{"compound": "Ta2RuNiSn2 intermetallic", "space_group": "I-42d, tetragonal", "method": "DFT (PBEsol)", "CBM effective mass [mₑ]": 0.64}
{"compound": "chalcopyrite In0.5Ga0.5Sb", "system": "Al_In, 1 of 8 replaced", "method": "vdW-DF-C09", "remark": "doubtful: it includes the strain energy of another functional's geometry", "substitution energy [eV]": -0.12}